First-principles data

Q: What does HSE06 hybrid DFT give for Se-site Ru in free-standing 2H-MoSe2 single layer (remark: a hybrid suits the metal reservoir poorly; a lower bound, as the guest's own compounds aren't counted; not checked against measurements)?
A: The formation energy when neutral (Mo-rich, with Ru from hcp Ru) is 2.94 eV and the formation energy when neutral (Se-rich, with Ru from hcp Ru) is 4.10 eV.

Task: estimate the r²SCAN+rVV10 result for an adatom of Ni on the S face on free-standing monolayer WSSe (Janus 2H) (remark: not checked against measurements).
Answer: formation energy when neutral (from fcc Ni) 1.79 eV

Q: What does HSE06 hybrid DFT give for V_Se–S_Se vacancy–substitution complex, coplanar, in isolated monolayer 2H-WSe2 (remark: a lower bound, as the guest's own compounds aren't counted; not checked against measurements)?
A: The formation energy when neutral (W-rich, with S from α-S) is 0.59 eV and the formation energy when neutral (Se-rich, with S from α-S) is 2.53 eV.

Q: What does r²SCAN+rVV10 give for substitutional OH2 on the S site in a freestanding 2H-MoS2 monolayer (remark: the same atoms are lower as another defect; a lower bound, as the guest's own compounds aren't counted; not checked against measurements)?
A: The formation energy when neutral (Mo-rich, with O from O2 gas and H from H2 gas) is -0.98 eV and the formation energy when neutral (S-rich, with O from O2 gas and H from H2 gas) is 0.40 eV.